Computed values

| Crystal | Symmetry | Case | Method | Remark | Result | observed |
|---|---|---|---|---|---|---|
| In₃GaO₆ | R3, #146 | neutral point defect V(In) (site 2 of 3), 40-atom cell, from the pure elements | PET-OMat-S (machine-learned potential) | - | E_form 8.1 eV | - |
| Ti3MoN2 | C2 | - | rev-vdW-DF2 | - | density of electronic states g(E) within roughly 0.4 eV on either side of the Fermi level 0.716 states/eV per atom | - |
| BaFe2P2 | I4/mmm | (101) surface, 7.2 Å film | PBEsol | doubtful | density of electronic states g(E) within roughly 0.2 eV on either side of the Fermi level 1.250 states/eV per atom | - |
| In₂GaAlAs₂P₂ | Pmm2, #25 | - | PBE | - | modulus of rigidity (Hill average) 34.96 GPa; isotropic Young's modulus in the Voigt–Reuss–Hill (VRH) scheme 88.30 GPa; In₂GaAlAs₄–In₂GaAlP₄ mixing energy (Pmm2 endmembers as reference) 7.549 meV per atom; Poisson's ratio (Voigt–Reuss–Hill average) 0.263; empirically estimated Vickers hardness 5.279 GPa; aggregate compressional wave velocity VP 4.924 km/s | - |
| In₅GaSe₆ | Cm, #8 | nanosheet, 2 layers | PBE+D3 | doubtful | VBM depth below vacuum 5.7 eV | - |
| (001) pyrite-type PtSb₂ surface | Pa3̄, #205 | 13.1 Å film | LDA | - | electron affinity 4.8 eV | - |
| (010) La₃LuO₆ surface | Cm, #8 | 7.7 Å film | r2SCAN+D3(BJ) | - | VBM depth below vacuum 4.2 eV | - |
| (001) Cs₃HF₂ surface | Immm, #71 | 19.2 Å film | PBEsol+D3(BJ) | - | VBM depth below vacuum 2.9 eV | - |
| BaH₂ | Pnma, #62 | point defect Y(Ba), 1 in 8 | MACE-MPA-0 (machine-learned potential) | - | substitution energy 0.4 eV | - |
| (112̄0) HfNbC₂ surface | R3̄m, #166 | 6.4 Å film | rev-vdW-DF2 | - | WF 4.0 eV | - |
| TaNbP₂ | Pc, #7 | - | PBEsol | doubtful | modulus of rigidity (Hill average) 117.3 GPa; isotropic Young's modulus in the Voigt–Reuss–Hill (VRH) scheme 296.8 GPa; Poisson's ratio (Voigt–Reuss–Hill average) 0.265; aggregate compressional wave velocity VP 6.387 km/s; polycrystalline transverse sound velocity 3.612 km/s; Debye temperature ΘD from the average sound velocity 479.6 K | - |
| Sb₂Te₃ | R3̄m, #166 | nanosheet, 1 layer | HSE06 | - | electron affinity 4.1 eV | - |
| MoN | P63/mmc | neutral Mo vacancy (site 2 of 2), 32-atom cell | AM05 | - | density of electronic states g(E) within roughly 0.4 eV on either side of the Fermi level 0.410 states/eV per atom | - |
| Ga3Al2PSb3As | Cm | - | PET-OMat-S (machine-learned potential) | - | aggregate compressional wave velocity VP 4.620 km/s; polycrystalline transverse sound velocity 2.687 km/s; Debye temperature ΘD from the average sound velocity 297.0 K | - |
| AuIn₂ | P4/nmm, #129 | - | PBE | - | lattice constant a 3.693 Å; cell parameter along the c axis 10.64 Å; volumetric mass density 9.764 g/cm3; mean nearest-neighbour (NN) spacing 3.081 Å; minimum distance between any two atoms 2.944 Å | AuIn2 (Fm-3m): density 10.3 g/cm³ |
| LiSbSn₂O₆ | R3, #146 | neutral point defect V(Sn) (site 1 of 2), 30-atom cell, from the pure elements | LDA | doubtful: it includes the strain energy of another functional's geometry | E_form 4.7 eV | - |